At the DFT-r2SCAN level, Cu4Ca3Ra2TlO11 in Pmm2, No. 25 shows a states at the Fermi level of 0.17 per eV per atom.
At the DFT-r2SCAN level, CdCu2Sc3 in P4/mmm, No. 123 shows a states at the Fermi level of 0.64 per eV per atom.
At the DFT-r2SCAN level, Ir3Co7 in Amm2, No. 38 shows a states at the Fermi level of 0.92 per eV per atom.
At the DFT-r2SCAN level, ordered Rh2As0.8P0.2 in R-3m, No. 166 shows a states at the Fermi level of 0.34 per eV per atom.
According to DFT-r2SCAN, AlY4La in P4/mmm, No. 123 has a states at the Fermi level of 0.69 per eV per atom.
At the r²SCAN+rVV10 level, Ba2CrTe3 in Pnma shows a states at the Fermi level of 0.45 per eV per atom.
At the DFT-r2SCAN level, In2MgCa2 in C2/m, No. 12 shows a states at the Fermi level of 0.52 per eV per atom.
According to DFT-r2SCAN, Mn2RhN in R-3m has a states at the Fermi level of 0.51 per eV per atom.
At the DFT-r2SCAN level, CoMo3B3 in Cmcm, No. 63 shows a states at the Fermi level of 0.46 per eV per atom.
According to DFT-r2SCAN, Co3Sc4Sb4 in Pm, No. 6 has a states at the Fermi level of 0.31 per eV per atom.
At the DFT-r2SCAN level, AlGa2ZnCa in I-4m2, No. 119 shows a states at the Fermi level of 0.18 per eV per atom.
At the DFT-r2SCAN level, Pd12Al3Sb in P4/mmm shows a states at the Fermi level of 0.64 per eV per atom.
At the DFT-r2SCAN level, HfNiRhSn in F-43m shows a states at the Fermi level of 0.61 per eV per atom.
At the DFT-r2SCAN level, Y2Rh6C in Fm-3m shows a states at the Fermi level of 0.68 per eV per atom.
According to DFT-r2SCAN, Sn2Ti6N in Fm-3m, No. 225 has a states at the Fermi level of 0.47 per eV per atom.
At the DFT-r2SCAN level, Zr5Ge3 in P63/mcm, No. 193 shows a states at the Fermi level of 0.42 per eV per atom.